antifluorite magnesium germanide [Fm-3m], (111) face, 7.3 Å film / rSCAN (remark: doubtful: it includes the strain energy of another functional's geometry) / surface energy: 0.6 J m-2
ordered Sn0.2Si0.8C [I-4] / DFT (PBE) / computed maximum bandgap in the neighbourhood of the Fermi energy: 1.634 eV / computed HOMO-LUMO gap: 1.634 eV
ordered Ga0.25Al0.75As [Cc] / DFT (PBEsol) / hole effective mass (harmonic mean over directions): 0.190 m₀
GeSi2N4 [Pm], neutral V_Si (site 2 of 4), 42-atom cell, from the pure elements / r2SCAN meta-GGA (remark: doubtful: it includes the strain energy of another functional's geometry) / ΔEf: 11.6 eV
CsKTeCl6 [F-43m] / DFT (PBE) / enthalpy of formation: -1.3 eV atom⁻¹
CaPbMg4S6O24 [P-3] / r2SCAN meta-GGA / ρ_calc: 3.382 g/cm3 / mean nearest-neighbour (NN) spacing: 1.584 angstrom / a-axis lattice constant: 8.357 angstrom / c: 7.476 angstrom / average distance from Ca to its 6 nearest neighbors: 2.360 angstrom / average distance from Pb to its 6 nearest neighbors: 2.560 angstrom
wurtzite Si0.5Ge0.5, (10-10) face, 16.9 Å film, hydrogen-capped / AM05 / electron affinity χ: 3.4 eV
YAl3P3N [Cm] / DFT (PBE) / electron effective mass m*: 0.49 m₀
PtPdGeSi [Pmc21] / DFT (PBEsol) / N(E) within ~0.2 eV of EF: 0.244 states/eV per atom / GH: 65.01 GPa / polycrystalline Young's modulus (Hill): 172.7 GPa / ν (Hill average): 0.328 / polycrystalline longitudinal sound velocity: 4.832 km/s / shear sound speed (polycrystalline): 2.445 km/s
Ga2AsN [Cm], (010) face, 5.3 Å film / DFT (PBE) / valence band maximum below the vacuum level: 5.3 eV
SrBiS2F, sheet / rSCAN / electron affinity χ: 4.3 eV
ordered Sn0.5Si0.5O2 [P-42_1m], neutral V_Si, 24-atom cell / PBE+D3(BJ) / net spin magnetisation per cell: 3.992 μB / largest atomic spin magnetic moment: 0.579 μB
TiMo7N8 [P3m1] / DFT (PBE) / N(E) within ~0.4 eV of EF: 0.451 states/eV per atom
HfZr2CN2 [P3m1], neutral Hf vacancy, 24-atom cell, from the pure elements / DFT (PBE) (remark: doubtful: it includes the strain energy of another functional's geometry) / ΔEf: 5.1 eV
yttrium niobate [P2/c], (001) face, 5.3 Å film / r2SCAN meta-GGA / mean nearest-neighbour (NN) spacing: 1.924 angstrom / slab thickness between the outermost nuclei: 4.555 angstrom / separation of the closest pair of atoms: 1.833 angstrom
HfSn2Se6 [C2/m], 2D form, 2 layers / optB88-vdW / electron affinity χ: 6.0 eV
MoSSe [P3m1], 2D form, 1 layer / SCAN (remark: doubtful) / electron affinity χ: 3.7 eV
MgInAlO4 [Imma], neutral V_O (next to 2 Al, 1 In and 1 Mg), 28-atom cell / HSE06@PBE / computed maximum bandgap in the neighbourhood of the Fermi energy: 2.946 eV / computed HOMO-LUMO gap: 2.946 eV
In2Al3GaN6 [Cm] / DFT (PBE) / average distance from Al to its 4 nearest neighbors: 1.925 angstrom / average distance from Ga to its 4 nearest neighbors: 1.987 angstrom
La2TiBiO6 [R3], neutral V_La (site 2 of 2), 30-atom cell, from the pure elements / PET-OMat-S (machine-learned potential) / ΔEf: 3.9 eV
ordered In0.75Ga0.25Se0.75S0.25 [P3m1], Cd_Ga, 1 in 4 / PBE+D3(BJ) / computed maximum bandgap in the neighbourhood of the Fermi energy: 0.213 eV
ZnSnAsP [Cc], neutral O_i, 32-atom cell / r2SCAN meta-GGA / displacement d_max of the most displaced host atom: 0.537 angstrom
InAlSbAs [P3m1] / r²SCAN+D3(BJ) / bulk modulus K: 59 GPa
CaCdSi2O6 [C2/c], neutral V_Cd, 40-atom cell / r2SCAN meta-GGA / average outward relaxation of the first-neighbor shell around the defect: 0.087 angstrom / displacement d_max of the most displaced host atom: 0.349 angstrom